r2SCAN+rVV10 gives palladium dichloride (P-1) a calculated Eg (direct) of 0.98 eV.
HSEsol predicts that InLi5Te4 (I-4) has a calculated Eg (direct) of 2.75 eV, a ρ of 3.91 g/cm3 and an E_hull (compound itself excluded from the hull) of 78 meV atom⁻¹.
HSE06 predicts that AlLaTeO6 (P312) has a calculated Eg (direct) of 5.75 eV.
HSE06 predicts that MgK2SbI (P4/nmm) has a calculated Eg (direct) of 1.83 eV.
HSE06 predicts that CoLuTe (F-43m) has a calculated Eg (direct) of 1.37 eV.
HSEsol gives Rb2WO4 (C2/m) a calculated Eg (direct) of 6.29 eV, a calculated band gap with SOC of 6.14 eV, a ρ of 4.97 g/cm3 and an E_hull (compound itself excluded from the hull) of -106 meV atom⁻¹.
HSE06 gives platinous bromide (C2/m) a calculated Eg (direct) of 2.25 eV.
HSE06+D3 gives ZnSn2F6 (R3) a calculated Eg (direct) of 4.93 eV, a ρ of 4.58 g/cm3 and an E_hull (compound itself excluded from the hull) of 82 meV atom⁻¹.
HSE06 gives La2Cm4O9 (P31m) a calculated Eg (direct) of 4.77 eV.
HSE06 predicts that CuZn2AlSe4 (I-4) has a calculated Eg (direct) of 2.25 eV.
HSE06 predicts that AgRaO2Br (Cmcm) has a calculated Eg (direct) of 2.99 eV.
r2SCAN+U predicts that sodium ferrate(V) (Pmn21) has a calculated Eg (direct) of 1.08 eV.
HSE06 gives PbAgF6 (P42/m) a calculated Eg (direct) of 2.14 eV.
r2SCAN+U predicts that CrCuKF6 (P4mm) has a calculated Eg (direct) of 1.09 eV.
HSE06 predicts that potassium aluminium hydride (I41/a) has a calculated Eg (direct) of 6.13 eV.
r2SCAN+rVV10 predicts that Cs3W5S10F3 (P-1) has a calculated Eg (direct) of 1.56 eV.
r2SCANh predicts that CuYOS (P4/nmm) has a calculated Eg (direct) of 2.67 eV, a ρ of 5.49 g/cm3 and an E_hull (compound itself excluded from the hull) of 24 meV atom⁻¹.
PBE0 predicts that rock-salt rubidium fluoride (Fm-3m) has a calculated Eg (direct) of 8.41 eV and a ρ of 3.77 g/cm3. When it is measured, the band gap is 10.3 eV (NaCl structure) and the density is 3.86 g/cm³ (halite type).
HSE06 predicts that Ba2SbI (R-3m) has a calculated Eg (direct) of 1.57 eV.
HSE06 gives Zn2BiKTe4 (P-3m1) a calculated Eg (direct) of 2.02 eV, a ρ of 5.56 g/cm3 and an E_hull (compound itself excluded from the hull) of 54 meV atom⁻¹.
HSE06 gives sodium tetrafluoroscandate (I41/amd) a calculated Eg (direct) of 8.01 eV.
r²SCAN gives Ag2Fe2TeSe3 (C2) a calculated Eg (direct) of 0.77 eV.
HSE06 predicts that Cs4K2O6 (Immm) has a calculated Eg (direct) of 3.50 eV.
HSE06 gives B5PS4 (P3m1) a calculated Eg (direct) of 3.47 eV and a ρ of 2.37 g/cm3.
HSE06 gives Au2Cu3O6 (C2) a calculated Eg (direct) of 1.23 eV.
r²SCAN gives NbCaBaNaO5 (P4/nmm) a calculated Eg (direct) of 3.81 eV.
HSE06 gives Ta2ZnS4 (Pnnm) a calculated Eg (direct) of 1.23 eV.
r2SCAN+U predicts that CoBaTeO6 (P312) has a calculated Eg (direct) of 1.91 eV.
r²SCAN predicts that Ta2Eu2O7Cl2 (C2/m) has a calculated Eg (direct) of 0.41 eV.
HSE06 predicts that BaMg2Bi2 (P-3m1) has a calculated Eg (direct) of 1.12 eV.
r²SCAN predicts that ZnCdNCl (Pmm2) has a calculated Eg (direct) of 0.99 eV.
r²SCAN gives BaMn2P2 (I4/mmm) a calculated Eg (direct) of 0.59 eV.